Calculated properties

DFT-PBEsol run on the asymmetric 37° grain boundary (-3 1 5)/(7 -3 -8) in L10 TiAl (remark: not checked against measurements; sensitive to the k-points) finished: interfacial energy of the grain boundary = 1.3 J/m^2
DFT (r2SCAN) run on Pd at the Σ7 (111) twist grain boundary in fcc Cu, substituting on the most open Cu site, one solute atom per 1.16 nm² (remark: this method missed its lab check) finished: E_seg relative to a substitutional site in bulk Cu (negative if bound) = -0.02 eV
LAK on r2SCAN geometries run on a-InZnO (In:Zn = 2:1), In atom (bonded to 6 O; 3.80 Å from the defect) at an O vacancy holding two H (charge +2; as one H on metal and a hydroxyl; the missing O was bonded to 4 In; nearest metals In at 1.9 Å, In at 2.0 Å, In at 2.4 Å, In at 2.6 Å and In at 3.3 Å) (remark: such values missed their lab check, which had only other elements; a learned potential made the glass; includes a lasting rearrangement of the glass; the sign means little, as η is near 1) finished: C_Q(¹¹⁵In) = 194 MHz
r2SCAN+rVV10 run on hydroxylated hexagonal La₂O₃(0001) surface at a coverage of 10.0 OH nm⁻², C atom (bonded to H, O and 2 C) of intact adsorbed iPrOH, surface coverage 0.83 nm⁻² (remark: one of several forms of this termination; the surface is metastable, as it has a lower form) finished: length of the C–H bond = 1.10 Å, length of the C–O bond = 1.42 Å, C–C bond length = 1.52 Å, height z (z = 0 at the top heavy atom of the adsorbate-free surface) = 2.0 Å